Computed values

Q: What does r2SCAN+D3(BJ) give for the (001) face of cadmium monoxide (CdO) [Fm-3m] (film thickness 11.8 Å)?
A: The electron affinity is 4.79 eV.

Task: estimate the GGA-PBE result for the (010) face of VFeB2 [Amm2] (film thickness 9.0 Å).
Answer: surface energy 3.60 J/m²

Task: estimate the r²SCAN result for the (001) surface of MgO [Fm-3m] (12.6 Å film).
Answer: calculated smallest direct gap 4.323 eV
Experiment gives bulk MgO (Fm-3m) a band gap of 7.7 eV (approximate).

Task: estimate the LDA result for a sheet of HfZr2Se6 [R-3] (4 layers).
Answer: ionization energy 5.79 eV